DFT results

MgS (Pmmn), Mg-site Au (Au_Mg) (site 2 of 2), 1/24 substitution
functional: PBEsol
substitutional energy: 3.95 eV